1. LuSb5TeO12 (P1, No. 1): r²SCAN+rVV10 (remark: doubtful: it includes the strain energy of another functional's geometry) mixing enthalpy with respect to R-3 Sb6TeO12 and R-3 Lu6TeO12 24.66 meV/atom